Simulation summary

At the r²SCAN+U+rVV10 level, Sr$_3$Fe$_2$O$_5$Cl$_2$ in I4/mmm, tetragonal shows a density of 4.75 g/cm³ and an energy above competing phases of -22 meV/atom.
According to r²SCAN, Y6Se9S2 in Pm has a shear modulus of 40 GPa and a Young's modulus of 101 GPa.
According to r²SCAN, Na$_3$CuC$_4$ in R32, rhombohedral has an energy of formation of 0.25 eV/atom.
According to HSE06, AuOBr in P21/c has a calculated least direct gap of 1.07 eV.
At the GGA-PBE level, Co2MnS4 in Fd-3m shows an energy of formation of -0.49 eV/atom.
At the r²SCAN level, Cs$_3$Bi$_2$I$_6$Cl$_3$ in P$\bar{3}$m1, trigonal shows an energy of formation of -1.30 eV/atom.
At the HSE06 level, Ca$_2$PbI$_6$ in R$\bar{3}$, rhombohedral shows a calculated least direct gap of 4.29 eV.
According to GGA-PBE, TmAu$_3$ in P6$_3$/mmc, hexagonal has an energy of formation of -0.70 eV/atom.
According to GGA-PBE, LiSrP in Pnma, orthorhombic has a density of 3.19 g/cm³, an energy above competing phases of -56 meV/atom and a cohesive energy of 3.23 eV/atom.
According to r²SCAN+U, TlBa$_2$UO$_6$ in Fm$\bar{3}$m, cubic (no spin) has an energy of formation of -2.71 eV/atom.
At the DD-RSH-CAM with spin-orbit coupling level, BaAgAs in P6$_3$/mmc, hexagonal shows a calculated band gap of 0.64 eV.
At the G0W0 with the Bethe-Salpeter equation (from r²SCAN) level, Cs2HBr in R-3m shows an energy of the lowest direct exciton by G0W0 and the Bethe-Salpeter equation of 4.63 eV and a calculated binding energy of the exciton that the optical gap counts of 1.04 eV.
According to GGA-PBE, K$_2$PtTe$_2$ in Immm, orthorhombic has a volume of 33.7 Å³/atom.
According to optB86b-vdW, YTi$_3$Ge in I4/mmm, tetragonal has a density of 5.29 g/cm³.
According to HSEsol, Ti$_3$Se$_3$SCl$_4$ in P1, triclinic has a net moment of 0.00 μB/atom.
According to r²SCAN+rVV10, RbPt$_2$Te$_3$ in R$\bar{3}$m, rhombohedral has a net moment of 0.00 μB/atom.
According to r²SCAN+rVV10, AgZnF$_4$ in P2$_1$/c, monoclinic has a density of 5.80 g/cm³, an energy above competing phases of 19 meV/atom and a cohesive energy of 3.36 eV/atom.
At the r²SCAN level, Cs2KOsO6 in Fmm2 shows a volume of 18.7 Å³/atom.
According to r²SCAN+U, brownmillerite Sr$_2$Co$_2$O$_5$ in Ima2, orthorhombic has a size of the spin polarisation at Fermi level of 77 %.
At the r²SCAN level, monoclinic AgMnF5 in C2/c shows a volume of 13.9 Å³/atom.
According to GGA-PBE, ThIr in Pnma has a calculated band gap of 0.00 eV. Measurements on ThIr (CrB type, oC8, Cmcm) find a band gap of 0 eV (a metal, no gap).
At the r²SCAN+U+rVV10 level, K$_2$NiBrCl$_4$ in P4/mmm, tetragonal shows a net moment of 0.00 μB/atom.
According to r²SCAN, Na3CaCoFe3O8 in P-4 has a net moment of 0.12 μB/atom.
According to r²SCAN+rVV10, K$_2$C$_7$N$_{10}$ in P1, triclinic has a density of 2.16 g/cm³, an energy above competing phases of 73 meV/atom and a cohesive energy of 5.58 eV/atom.